Calculated properties

melt-quenched amorphous InGaZnO₄ (quench rate 3 K/ps), In atom (neighbours O at 2.07, 2.16, 2.23 and 2.24 Å; nearest metal In at 3.17 Å; 1.92 Å from the defect) with the most spin in its sphere at an O vacancy holding one H (charge 0; as H on metal; the missing O was bonded to 2 In and 1 Zn; nearest metals In at 1.9 Å, In at 2.1 Å, Zn at 2.1 Å, Ga at 3.3 Å and Zn at 3.4 Å) by LAK on r2SCAN geometries (remark: not checked against measurements; a learned potential made the glass; it may ionize in a larger cell; the isotropic part lacks core polarization; this form is never the stable one in HSE06) → ¹¹⁵In hyperfine tensor average (A_xx + A_yy + A_zz)/3 3525 MHz, ¹¹⁵In hyperfine coupling tensor principal component (smallest in magnitude) 3461 MHz, second-strongest principal hyperfine coupling to the indium-115 nucleus 3470 MHz, ¹¹⁵In A-tensor principal value (largest by absolute value) 3644 MHz